DFT results

According to r2SCAN+rVV10, Ca₂CuAl in R3m has a shear modulus of 11.4 GPa, a Young's modulus of 29.9 GPa, a Poisson ratio of 0.31, a density of 2.48 g/cm³, a hydrostatic bulk modulus of 24.0 GPa and a universal anisotropy index of 1.4.
According to r2SCAN, Na₂Zr₄(AsO₄)₃(PO₄)₃ in R32 has an energy above hull of 5 meV/atom, a cohesive energy of 5.71 eV/atom and a density of 3.43 g/cm³.
According to r2SCAN+U shifted to the HSE06 gap, K₄U₃NbO₁₂ in Im3̄m has an onset of direct absorption at 10 per μm of 4.82 eV, a direct absorption at 589 nm of 0.00 per μm and an efficiency of an ideal solar cell 0.5 μm thick by direct absorption of 0.1 %.
At the r2SCAN level, Sr2CdTcO6 in P-1 shows a site moments (Tc) of 0.53 μB.
At the r2SCAN level, Y₃Ir₈In in R3m shows an electrons per atom (filled shells, In 5p) of 2.0 and a band centre from the Fermi level (filled shells, In 5p) of -4.10 eV.
According to r2SCAN, K2HfTeO6 in Fm-3m has a theoretical least direct gap of 3.27 eV and a theoretical band gap with spin-orbit coupling of 3.23 eV.
At the r2SCAN level, Y₃Rh₂AgIn₃ in P6̄2m shows a colour CIELAB (L*) of 78, a colour CIELAB (a*) of -1, a colour CIELAB (b*) of 2 and a colour CIELAB (C*) of 2.
According to r2SCAN, BaLaPt₂Zn₂ in P3̄m1 has a field gradient Vzz (Ba) of -10.8 ×10²¹ V/m², a field gradient's asymmetry (Ba) of 0.00, a quadrupole coupling size (Ba) of 61.6 MHz, a highest NQR line (Ba) of 30.8 MHz, a field gradient Vzz (La) of -0.66 ×10²¹ V/m² and a field gradient's asymmetry (La) of 0.00.
At the r2SCAN level, Ta₃W₂Mo in Cmmm shows a width of hyperbolic range of 0.00 eV and a mean interband ε2 from 800 to 2500 nm of 25.
According to r2SCAN+rVV10, Bi₁₀Te₃ in R3̄m has a bulk modulus of 34 GPa.
According to r2SCAN, BaZnGaGe₂ in I4̄m2 has a shear modulus of 31.4 GPa, a Young's modulus of 79.2 GPa, a Poisson ratio of 0.26, a density of 6.19 g/cm³, a hydrostatic bulk modulus of 55.1 GPa and a universal anisotropy index of 0.54.
According to r2SCAN, Hf₂ZrSnN in Cmcm has an elastic constant (C44) of 50.1 GPa, an elastic constant (C55) of 102 GPa and an elastic constant (C66) of 120 GPa.
According to r2SCAN, yttrium pyrogermanate in P4₃2₁2 has a shear modulus of 60.9 GPa, a Young's modulus of 161 GPa, a Poisson ratio of 0.32, a density of 5.02 g/cm³, a hydrostatic bulk modulus of 147 GPa and a universal anisotropy index of 0.63.
At the r2SCAN+rVV10 shifted to the HSE06 gap level, Pb2(HF2)(PF6)F2 in P-1 shows a refractive index at long wavelengths of 1.62, an electronic permittivity of 2.62, a refractive index at 589 nm of 1.64, a birefringence at long wavelengths of 0.039, a birefringence at 589 nm of 0.040 and a Abbe number of 53.
According to r2SCAN+rVV10, C13H7Cl3O2 in P-1 has an electrons per atom (filled shells, C 2p) of 2.7, a band centre from the valence band top (filled shells, C 2p) of -4.68 eV, an electrons per atom (filled shells, H 1s) of 0.7, a band centre from the valence band top (filled shells, H 1s) of -5.50 eV, an electrons per atom (filled shells, O 2p) of 4.5 and a band centre from the valence band top (filled shells, O 2p) of -4.05 eV.
At the r2SCAN+rVV10 level, Y₄SnSbN in Cmcm shows a net moment of 0.22 μB/atom.
At the r2SCAN level, Rb₃TlZn₂F₈ in P3̄m1 shows a mean electron mass of 0.74 m_e.
According to r2SCAN+rVV10, Rb₃K₂BaBr₆ in C2/m has a daylight through a 10 nm film of 97 %, a width of hyperbolic range of 0.38 eV and a mean interband ε2 from 800 to 2500 nm of 0.69.
According to r2SCAN shifted to the HSE06 gap, GdCrOS₂ in C2/m has a refractive index at 589 nm (at 26° from a) of 2.90, a refractive index at 589 nm (at 26° from c) of 3.15 and a refractive index at 589 nm (along b) of 3.33.
According to r2SCAN, K₃NaOsO₆ in R3̄c has a mean electron mass of 4.00 m_e.
According to r2SCAN+rVV10, BiAs₃ in R3̄m has an interband ε2 (3 eV) of 20 and an interband ε2 (5 eV) of 8.7.
At the r2SCAN level, MnPdAu₂ in P4/mmm shows a resistivity times mean free path along worst axis of 36.5 ×10⁻¹⁶ Ω m².
According to HSE06, C₆H₂N₁₄O₄ in P2₁/c has a theoretical band gap of 3.37 eV.
According to r2SCAN, Sr₅Co₂N₄ in P4/ncc has a mean electron mass of 1.60 m_e.